First-principles data

- gaseous PtF6, name: platinum hexafluoride: ωB97M-V//ωB97X-D3(BJ) F 2p share of the extra electron's orbital in the relaxed anion 52 %, Pt 5d share of the extra electron's orbital in the relaxed anion 46 %, root-mean-square radius of the extra electron's orbital in the relaxed anion 1.6 Å